Simulation summary

substitutional Hf at the Co site 0.2 Å below the Al/Co-terminated CoAl(110) surface was studied in rev-vdW-DF2, where its height of the hafnium atom over the uppermost atoms of the pristine surface equals 0.42 Å, its distance of Hf from the ideal lattice position equals 0.62 Å, its r(Hf–nearest Al) equals 2.68 Å, its r(Hf–nearest Co) equals 2.76 Å, its Bader charge on Hf equals 0.75 e and its largest shift in a host atom's position equals 0.24 Å.